Calculated properties

## Ga replacing Si near the interface of Si$_{3}$N$_{4}$ on the polar Al$_{0.25}$Ga$_{0.75}$N surfaces, interface 1, a-Si$_{3}$N$_{4}$ on the metal face of Al$_{0.25}$Ga$_{0.75}$N(0001), 4.0 Å into the Si$_{3}$N$_{4}$, site coordinated by 4 N
r²SCAN results
remark: one site in one model; shallow levels aren't counted; its rebonding leaves an atom further out short of a bond
stable charge state at the VBM of Al$_{0.25}$Ga$_{0.75}$N: 1 e
most stable defect charge when the Fermi energy is at the bottom of the Al$_{0.25}$Ga$_{0.75}$N conduction band: -1 e